DFT results

crystal & space group & system & theory & computed E_LUMO − E_HOMO [eV] \\
\hline
Al3In4P4As3 & P1, No. 1 & neutral P antisite on the In site (P_In) (site 4 of 4), periodic cell with 28 atoms & rMS-RPBEl & 0.236 \\
AlGa5As2Sb4 & Pmm2, No. 25 & neutral Cu interstitial (Cu_i), periodic cell with 24 atoms & GAM & 0.000 \\